{"compound": "InAl3Ga2N6", "space_group": "Pm", "method": "TPSS", "energy of mixing from InGa5N6 and InAl5N6 in the Pm structure [meV/atom]": -4.385}